Calculated properties

We ran DFT-PBEsol on TiBi$_{2}$CaO$_{6}$ (R3) (at p = 8 GPa) and found that its calculated energy band gap is 2.75 eV.